{"formula": "CdZn5Se3S3", "sg": "R3", "case": "1 + 1 superlattice", "xc": "PBEsol", "electron effective mass [m₀]": 0.13}
{"formula": "Lu₂NbO₈Ta", "sg": "C2", "case": "1 + 1 superlattice", "xc": "TPSS", "remark": "doubtful: it includes the strain energy of another functional's geometry", "heat of formation [eV per atom]": -3.24}